Computed values

- Rb4HfO4 (I-42m): r²SCAN formation energy from the elements -2.14 eV/atom